{"compound": "Ta2NbWMo2", "space_group": "Cmmm", "method": "optPBE-vdW", "DOS within ~0.2 eV of E_F [states/eV per atom]": 0.674}
{"compound": "SrPdPt2O6", "space_group": "Cmmm", "method": "SOGGA", "E_form [eV/atom]": -1.08}
{"compound": "CaPbCl4", "space_group": "P4/mmm", "method": "SevenNet-0 (machine-learned potential)", "compression modulus [GPa]": 36}
{"compound": "OsSi4P4", "space_group": "P1", "system": "uniaxially strained by -3% along [010]", "method": "DFT-HSE06", "computed smallest valence-to-conduction band gap at the same k-point [eV]": 2.555}